CrGeSbO6 [P-421m]
functional: HSE
heat of formation: -1.71 eV per atom

Ga2Se2S [Imm2]
functional: r2SCAN+rVV10
heat of formation: -0.73 eV per atom

Fe5B2 [Cmmm]
functional: r²SCAN
heat of formation: -0.19 eV per atom

CoHF3 [P21/c]
functional: r2SCAN+rVV10
heat of formation: -1.99 eV per atom